When La2YAl3O9 (Cmmm) (+1% biaxial strain in the (001) plane) is calculated with MACE-MPA-0 (machine-learned potential), the volume is 11.0 Å³/atom.
We ran TPSS on SiTeO₄ (Cmmm) (remark: doubtful: it includes the strain energy of another functional's geometry) and found that its energy of formation is -1.55 eV/atom.